Calculated properties

crystal  symmetry  functional  first-neighbor distance r(S–S) [Å]  Ag–S nearest-neighbor distance [Å]  Ag–Br nearest-neighbor distance [Å]
Ag2SBr2  No. 12  r2SCAN+rVV10  1.94  2.57  2.75